Computed values

When [CoF₃(OH)(H₂O)₂]⁻(aq) (octahedral, singlet) is calculated with B3LYP-D4/C-PCM with 12 explicit outer waters (remark: a species may have a lower form; a structure keeps a stray imaginary mode), the mean distance from cobalt to the coordinated fluorine atoms is 1.872 Å, the mean bond length ⟨Co–OH⟩ is 1.879 Å, the d_avg(Co–OH₂) is 1.957 Å, the number of solute–outer water hydrogen bonds with the solute as donor is 5 and the number of HOH···solute hydrogen bonds from the outer waters is 8.
We ran B3LYP-D4/C-PCM with 12 explicit outer waters on [CoF₄(H₂O)₂]²⁻(aq) (octahedral, quartet) and found that its mean distance from cobalt to the coordinated fluorine atoms is 2.070 Å, its d_avg(Co–OH₂) is 2.186 Å, its number of solute–outer water hydrogen bonds with the solute as donor is 4 and its number of HOH···solute hydrogen bonds from the outer waters is 10.